First-principles data

Q: What does HSE06 on r2SCAN geometries give for a Zn atom (neighbours O at 1.97, 1.98, 2.07 and 2.10 Å; nearest metal Ga at 2.83 Å; 4.38 Å from the defect) at an O vacancy (charge +1; the missing O was bonded to 1 In, 1 Ga and 2 Zn; nearest metals Ga at 1.6 Å, Zn at 2.1 Å, In at 2.3 Å, Zn at 2.7 Å and Ga at 3.4 Å) in amorphous InGaZnO4 quenched at 270 K/ps (remark: a learned potential made the glass; the structure isn't a minimum in HSE06; this form is never the stable one in HSE06)?
A: The s-channel spin population in the atom's projector augmented-wave sphere is 0.002 electrons, the l = 1 projected spin population in the atom's PAW augmentation sphere is 0.000 electrons and the d-projected spin population within the atomic PAW sphere is 0.001 electrons.